Computed values

PBEsol run on Cu3TiZn4 (P4/mmm), Pd_Cu defect (site 3 of 3), 1 in every 12 substituted finished: substitution energy = -0.55 eV
rev-vdW-DF2 run on 2H-S2Sn (P-3m1), Ta_Sn defect, 1 in every 9 substituted (remark: doubtful) finished: substitution energy = -1.25 eV
MS-PBEl run on CuFeGe4 (Fmmm), Cr_Fe defect, 1 in every 4 substituted (remark: doubtful: it includes the strain energy of another functional's geometry) finished: substitution energy = 0.80 eV
r2SCAN run on Al5Pt11 (P2/m), Zn_Pt defect (site 1 of 7), 1 in every 22 substituted finished: substitution energy = -0.63 eV
PET-OMat-S (machine-learned potential) run on Na2ScSbSe4 (P2/m), Sn substituting for Sb, 1 in 4 finished: substitution energy = -0.21 eV
SevenNet-0+D3(BJ) (machine-learned potential) run on BiS2Sb5Te7 (P1), Sn_Sb defect (site 2 of 5), 1 in every 10 substituted finished: substitution energy = -0.38 eV
r2SCAN+D3(BJ)-ATM run on Ba2Sc2O5 (Cm), N substituting for O (4-fold site), 1 in 20 finished: substitution energy = 5.42 eV
OFR2 run on NbS (P3m1), Bi_Nb defect, 1 in every 18 substituted (remark: doubtful: it includes the strain energy of another functional's geometry) finished: substitution energy = 4.35 eV
PET-OMat-S (machine-learned potential) run on IrNZr3 (Cmcm), Nb_Zr defect (15-fold site), 1 in every 18 substituted finished: substitution energy = 0.88 eV
GAM run on Y2Co4GaGe3 (P-4m2), Si substituting for Ga, 1 in 4 (remark: doubtful: it includes the strain energy of another functional's geometry) finished: substitution energy = -0.94 eV
LDA run on 2H-S2Ta, Pb_Ta defect, 1 in every 8 substituted (remark: doubtful: it includes the strain energy of another functional's geometry) finished: substitution energy = 5.39 eV
r2SCAN+rVV10 run on AlNi7 (Fm-3m), Zn_Al defect, 1 in every 4 substituted finished: substitution energy = 1.07 eV
SevenNet-l3i5 (machine-learned potential) run on MoN2Zr (R-3), Sc_Zr defect (site 2 of 2), 1 in every 12 substituted finished: substitution energy = -0.69 eV
r2SCAN+D3(BJ)-ATM run on L12 Pd3V, In_V defect, 1 in every 8 substituted (remark: doubtful: it includes the strain energy of another functional's geometry) finished: substitution energy = -1.01 eV
PBEsol run on wurtzite-derived N2SiZn, Cu_Zn defect, 1 in every 8 substituted finished: substitution energy = 2.27 eV
HSE06 run on Mg3Ag4Al (R-3m), Cd substituting for Al, 1 in 4 (remark: doubtful: it includes the strain energy of another functional's geometry) finished: substitution energy = 0.01 eV
r2SCAN run on ScTiCu4GaAl (P4/mmm), Ni substituting for Cu, 1 in 16 finished: substitution energy = -0.53 eV
PBEsol run on Cl6Rb2Se (Fm-3m), S_Se defect, 1 in every 4 substituted finished: substitution energy = 0.99 eV
rVV10 run on Te8VZr3 (R-3m), Sb_Te defect (next to 1 V and 2 Zr), 1 in every 16 substituted finished: substitution energy = 1.15 eV
r2SCAN run on Ge2O12Y5 (C2/m), Se_O defect (site 3 of 4), 1 in every 24 substituted finished: substitution energy = 2.29 eV
MS-B86bl run on GaPd5Y (P4/mmm), Al_Ga defect, 1 in every 4 substituted (remark: doubtful: it includes the strain energy of another functional's geometry) finished: substitution energy = -0.43 eV
HSE06 run on Pb3SnTe4 (R-3m), Se_Te defect (next to 3 Pb and 3 Sn), 1 in every 16 substituted (remark: doubtful: it includes the strain energy of another functional's geometry) finished: substitution energy = -0.16 eV
PET-OMat-S (machine-learned potential) run on NbO6Pb2Ti (P4/mmm), Zr_Ti defect, 1 in every 4 substituted finished: substitution energy = -0.63 eV
r2SCAN+rVV10 run on Al2CoRh (Fm-3m), Fe_Co defect, 1 in every 8 substituted finished: substitution energy = 0.48 eV
PBEsol+D3(BJ) run on zinc-blende ZnS, B substituting for Zn, 1 out of 27 (remark: doubtful: it includes the strain energy of another functional's geometry) finished: substitution energy = 3.11 eV
PBEsol run on Ca4MgAg3 (P4/mmm), Au substituting for Ag (site 2 of 3), 1 in 12 finished: substitution energy = -0.89 eV
HSE06 run on La2Zr2O7 (Fd-3m), Sn substituting for Zr, 1 in 8 finished: substitution energy = 5.62 eV
HSE06 run on NbSi6Ti5 (Immm), Ge_Si defect (site 1 of 3), 1 in every 12 substituted finished: substitution energy = 0.19 eV
r2SCAN run on Ba2LaO6Ru (R-3), Zn_Ru defect, 1 in every 4 substituted (remark: not the ground state) finished: substitution energy = 3.98 eV
rVV10 run on AuCaP (P6_3/mmc), Sb_P defect, 1 in every 8 substituted (remark: doubtful: it includes the strain energy of another functional's geometry) finished: substitution energy = 0.63 eV
HSE06 run on Co4CuTa (F-43m), Au_Cu defect, 1 in every 4 substituted (remark: doubtful: it includes the strain energy of another functional's geometry) finished: substitution energy = -0.78 eV
PET-MAD-S 1.6 (machine-learned potential) run on B2 FeSi, Bi_Si defect, 1 in every 16 substituted finished: substitution energy = 5.94 eV